Computed values

Calculations on yttrium-doped wurtzite Al₀.₈₃Sc₀.₁₇N (16.7% of cation sites) (zero stress, single Al₃₂Sc₈Y₈N₄₈ SQS, monodomain state) with DFT (PBEsol) (remark: not checked against measurements) yield a piezoelectric constant e33 of 2.39 C/m², a piezoelectric constant e31 of -0.75 C/m², a piezoelectric constant e15 of -0.35 C/m² and a piezoelectric constant e31,f of a clamped film of -2.22 C/m².
Calculations on Zn/Zr co-substituted wurtzite Al₀.₇₅Sc₀.₂₅N with cation-site fractions of 4.17% Zn and 4.17% Zr (zero stress, single Al₃₂Sc₁₂Zr₂Zn₂N₄₈ SQS, monodomain state) with DFT (r2SCAN) (remark: not checked against measurements) yield a piezoelectric constant e33 of 2.27 C/m², a piezoelectric constant e31 of -0.68 C/m², a piezoelectric constant e15 of -0.28 C/m² and a piezoelectric constant e31,f of a clamped film of -1.93 C/m².
Calculations on Pca2₁ HfO₂ with Zr on 75% of cation sites, the dopants filling neighbouring cation planes one after another along a (zero external stress, Zr₂₄Hf₈O₆₄ periodic cell, one domain, index 1 for the long axis and 3 for the polar axis, pointing along P relative to fluorite) with DFT (r2SCAN) (remark: not checked against measurements) yield a piezoelectric constant e33 of -1.44 C/m², a piezoelectric constant e31 of -1.91 C/m², a piezoelectric constant e32 of -1.79 C/m², a piezoelectric constant e15 of -0.30 C/m² and a piezoelectric constant e24 of 0.71 C/m².
With DFT (PBEsol), we obtain for wurtzite GaN with Sc on 41.7% of the cation sites ((0001) film at -3% biaxial strain, one quasi-random Ga28Sc20N48 cell, single domain) (remark: not checked against measurements) a piezoelectric constant e33 of 0.87 C/m², a piezoelectric constant e31 of -0.63 C/m², a piezoelectric constant e15 of -0.43 C/m² and a piezoelectric constant e31,f of a clamped film of -1.06 C/m².